First-principles data

a TiNiCu(110) slab (space group I4mm, No. 107) (6.6 Å thick film) was studied in DFT (PBE), where its surface energy per unit area equals 1.7 J/m2.
Within revPBE, a PtIn2(111) slab (space group Fm-3m, No. 225) (11.2 Å thick film) (remark: doubtful: it includes the strain energy of another functional's geometry) is found to have a surface energy per unit area of 0.6 J/m2.
The (110) surface of Ru2Pt2NiAl5 (space group P4mm) (4.4 Å film) was studied in r2SCAN meta-GGA (remark: doubtful: it includes the strain energy of another functional's geometry), where its surface energy per unit area equals 1.9 J/m2.
a copper indium telluride(110) slab (space group I-42d, No. 122) (6.7 Å thick film) was studied in PBEsol+D3, where its surface energy per unit area equals 0.6 J/m2.
a NbW2Si6(100) slab (space group C2/m, No. 12) (16.0 Å thick film) was studied in DFT (PBE), where its surface energy per unit area equals 2.2 J/m2.
The (11-20) surface of InGaPAs (space group R3m) (4.1 Å film) was studied in PET-MAD-S 1.6 (machine-learned potential), where its surface energy per unit area equals 0.5 J/m2.
Within MS2, a B20 cobalt monosilicide(001) slab (4.4 Å thick film) (remark: doubtful: it includes the strain energy of another functional's geometry) is found to have a surface energy per unit area of 2.1 J/m2.
a molybdenum monoarsenide(11-20) slab (space group P63/mmc, No. 194) (8.3 Å thick film) was studied in DFT (PBEsol), where its surface energy per unit area equals 1.9 J/m2.